DFT results

Crystal & Symmetry & Case & Method & Remark & Result \\
\hline
CaPt3B & #162 & Ar_i^0, 30-site supercell, all Δμ = 0 relative to the elemental phases & DFT-r2SCAN & doubtful & formation energy 6.91 eV \\
CaCu12 & #12 & - & BEEF-vdW & - & DOS within ~0.4 eV of EF 0.306 states/eV per atom \\
BaSr2Mg & #12 & - & DFT-r2SCAN & - & DOS within ~0.4 eV of EF 1.078 states/eV per atom \\
MoAl5 & #182 & - & r²SCAN+SOC & - & DOS within ~0.4 eV of EF 0.185 states/eV per atom \\
Ti3MnFe2 & #123 & V_Ti^0 (next to 8 Fe), 24-atom supercell & PBEsol+DMFT & - & highest long-lived on-site d-electron moment in the paramagnetic (PM) phase 0.605 Bohr magnetons; largest instantaneous d-shell magnetic moment 2.003 Bohr magnetons \\
In5Al2N3As4 & #160 & - & SG4 & - & DOS within ~0.4 eV of EF 0.086 states/eV per atom \\
Sr2Ag3AlSn4 & #115 & Ag_Sn^0 (site 1 of 3), 30-atom supercell & DFT-HSE06 & - & DOS within ~0.4 eV of EF 0.251 states/eV per atom \\
Sr3Pd4Sn7 & #2 & Au_Pd (5-fold site), site fraction 1/8 & BEEF-vdW & - & DOS within ~0.4 eV of EF 0.453 states/eV per atom \\
Mg4IrPtSi2(11-20) surface & #187 & 10.5 Å thick & DFT-PBEsol & - & vacuum work function 4.31 eV \\
Cs2RbFeF6(110) surface & #225 & 9.7 Å thick & DFT-PBEsol & - & largest atomic spin magnetic moment 4.040 Bohr magnetons \\
hafnium(IV) sulfide & - & Se_S in a sheet, site fraction 1/24 & PBE0@PBE & - & computed largest gap near EF 2.869 eV; computed ε(lowest unoccupied) − ε(highest occupied) 2.869 eV \\
YPdAuAg & #119 & - & SevenNet-0 (machine-learned potential) & doubtful: it relaxed to a cell whose proportions differ from the given one's by over 8% & heat of formation -0.63 eV per atom \\
Co3Ni & #59 & - & DFT (LDA) & - & magnetization M 1.34 Bohr magnetons per atom \\
strontium gallate & #122 & V_O^0, 28-site supercell, all Δμ = 0 relative to the elemental phases & DFT-PBEsol & - & formation energy 4.38 eV \\
CaSn2Sb & #123 & O_i^0, 32-atom supercell & BLYP & - & DOS within ~0.4 eV of EF 0.470 states/eV per atom \\
Pb3SnTe4 & #65 & Se_Te (next to 4 Pb and 2 Sn), site fraction 1/16 & DFT-r2SCAN & doubtful: the cells may differ in a second way, such as a distortion that only some of them made, so their differences needn't come from the stated change & computed largest gap near EF 0.669 eV; computed ε(lowest unoccupied) − ε(highest occupied) 0.669 eV \\